Compound  Symmetry  Case  Functional  IP [eV]
GaInAlN3  C2/m  (100) surface, 7.5 Å film  r2SCAN meta-GGA  6.52